DFT results

Within r2SCAN+U, NiVCl₆ [R3] is found to have a density of 2.80 g/cm³ and an energy above competing phases of 18 meV/atom.

Cs₁₂C₂Te₅ [P-62m] was studied in r2SCAN meta-GGA, where its density equals 4.03 g/cm³, its energy above competing phases equals 66 meV/atom and its cohesive energy equals 2.75 eV/atom.

CrRuP [P-62m] was studied in r2SCAN meta-GGA, where its density equals 7.69 g/cm³, its cohesive energy equals 4.97 eV/atom and its states at Fermi level equals 0.386 per eV per atom.

Within r2SCAN+rVV10, Mn2CrSbS6 [Imma] is found to have a density of 3.91 g/cm³, an energy above competing phases of 46 meV/atom, a cohesive energy of 3.97 eV/atom and a states at Fermi level of 0.26 per eV per atom.

Within r2SCAN meta-GGA, Sc₃GaO₄ [R-3] is found to have a density of 4.26 g/cm³, an energy above competing phases of 106 meV/atom, a cohesive energy of 6.48 eV/atom and a states at Fermi level of 0.07 per eV per atom.

MnPdGa4 [I4/mmm] was studied in r2SCAN meta-GGA, where its density equals 7.16 g/cm³, its energy above competing phases equals 89 meV/atom, its cohesive energy equals 3.35 eV/atom and its states at Fermi level equals 0.23 per eV per atom.

Within DFT (PBEsol), K₂Ba₂Fe₃Ru₅As₄P₄ [Cmm2] is found to have a density of 6.19 g/cm³, an energy above competing phases of 50 meV/atom and a states at Fermi level of 0.47 per eV per atom.

Experimentally, Cu2ZnSiTe4 (I-42m) has a density of 5.77 g/cm³ (stannite, 300 K, X-ray). stannite Cu₂ZnSiTe₄ was studied in r2SCAN+rVV10, where its density equals 5.80 g/cm³ and its cohesive energy equals 3.30 eV/atom.